Simulation summary

Q: What does LDA on r²SCAN+rVV10 geometries give for an isolated slab with 6 metal-atom layers built from bulk ferroelectric Pca21 ZrO2 in the (001) orientation (polar axis c, 1×2 cell, with 2 × (OH⁻ added on the positive face and H⁺ added on the negative face), doped with 2 Nd for Zr and 1 O vacancy per 53 Å² cell, dopants in the outermost cation layer at the polarization's negative face) (remark: the same calculation in r2SCAN+rVV10 missed its lab check; includes a rearrangement of a face with the dopants in the middle)?
A: The segregation energy relative to the film midplane, with E_seg < 0 meaning segregation is favourable is -0.513 eV per Nd.